DFT results

Within B3LYP-D4/C-PCM with 12 explicit outer waters, [Sn(C2H3O2)2(OH)2(H2O)2] in aqueous solution (octahedral, singlet, ligand bound by 2 carboxyl O; ligand, in any protonation state: acetate) is found to have an average Sn–O(carboxyl) bond length of 2.133 Å, a mean Sn–O(hydroxo) distance of 2.026 Å, a mean Sn–O(aqua) distance of 2.125 Å, a number of H-bonds donated by the solute to the outer waters of 4 and a hydrogen-bond number NHB (donor: outer waters, acceptor: solute) of 7.